Q: What does PET-OMat-S (machine-learned potential) give for molybdenum monoboride (MoB) (I41/amd) (+2% uniaxial strain along [001])?
A: The energy relative to the unstrained cell is 4.451 meV/atom and the uniaxial stress, positive in tension is 6.659 GPa.

Task: estimate the MACE-MPA-0 (machine-learned potential) result for AlGa4Fe (I4/mcm) (+3% uniaxial strain along [110]).
Answer: energy relative to the unstrained cell 4.627 meV/atom and uniaxial stress, positive in tension 3.144 GPa

Q: What does WC give for cubic antiperovskite Ca3GeO (+1% biaxial strain in the (001) plane)?
A: The energy relative to the unstrained cell is 1.758 meV/atom and the mean in-plane stress, positive in tension is 1.401 GPa.

Q: What does Tersoff (force field) give for ordered Si0.2Ge0.8 (R-3m) (+1% biaxial strain in the (11-20) plane)?
A: The energy relative to the unstrained cell is 2.432 meV/atom and the mean in-plane stress, positive in tension is 1.732 GPa.

Q: What does PET-OMat-S (machine-learned potential) give for PdPt2Ni2Ru (P4/mmm) (+2% biaxial strain in the (001) plane, other dimensions held)?
A: The energy relative to the unstrained cell is 15.64 meV/atom and the mean in-plane stress, positive in tension is 8.733 GPa.

Task: estimate the CHGNet 0.3.0 (machine-learned potential) result for Cu3WTi4 (P4/mmm) (-4.5% biaxial strain in the (100) plane, other dimensions held).
Answer: energy relative to the unstrained cell 54.76 meV/atom and mean in-plane stress, positive in tension -14.21 GPa

Q: What does PET-MAD-S 1.6 (machine-learned potential) give for Sc3Ga2Al3P8 (Cmm2) (-1.6% biaxial strain in the (001) plane)?
A: The energy relative to the unstrained cell is 3.583 meV/atom and the mean in-plane stress, positive in tension is -1.598 GPa.

Q: What does PET-OMAD-S (machine-learned potential) give for NbZr5C5 (C2/m) (+1.5% uniaxial strain along [001])?
A: The energy relative to the unstrained cell is 2.547 meV/atom and the uniaxial stress, positive in tension is 4.037 GPa.

Q: What does r²SCAN+rVV10 give for rhombohedral graphite (carbon) (R-3m) (+0.75% uniaxial strain along [11-20])?
A: The energy relative to the unstrained cell is 1.562 meV/atom and the uniaxial stress, positive in tension is 7.860 GPa.

Q: What does PET-OMat-S (machine-learned potential) give for L12 Cu3Pd (-0.75% uniaxial strain along [110])?
A: The energy relative to the unstrained cell is 0.371 meV/atom and the uniaxial stress, positive in tension is -1.250 GPa.

Q: What does PET-OMat-S (machine-learned potential) give for Au4Pd3La2 (Fmmm) (-3% biaxial strain in the (100) plane)?
A: The energy relative to the unstrained cell is 25.74 meV/atom and the mean in-plane stress, positive in tension is -7.093 GPa.

Task: estimate the PET-OMat-S (machine-learned potential) result for NbW2ZrC4 (C2/m) (+1.6% biaxial strain in the (001) plane).
Answer: energy relative to the unstrained cell 10.14 meV/atom and mean in-plane stress, positive in tension 8.892 GPa

Task: estimate the PET-OMAD-S (machine-learned potential) result for Zn2CdMgS4 (R3m) (+1.5% biaxial strain in the (0001) plane, other dimensions held).
Answer: energy relative to the unstrained cell 4.270 meV/atom and mean in-plane stress, positive in tension 2.059 GPa

Task: estimate the HSEsol result for D019 WCo3 (P63/mmc) (-2.4% biaxial strain in the (0001) plane) (remark: doubtful).
Answer: energy relative to the unstrained cell 30.66 meV/atom and mean in-plane stress, positive in tension -19.33 GPa

Q: What does MACE-MPA-0 (machine-learned potential) give for Lu4CO3 (Cmmm) (-3% biaxial strain in the (001) plane)?
A: The energy relative to the unstrained cell is 24.89 meV/atom and the mean in-plane stress, positive in tension is -10.94 GPa.

Q: What does r2SCAN meta-GGA give for BiTaLi6O8 (Fmm2) (-3% uniaxial strain along [010], other dimensions held)?
A: The energy relative to the unstrained cell is 5.259 meV/atom and the uniaxial stress, positive in tension is -5.952 GPa.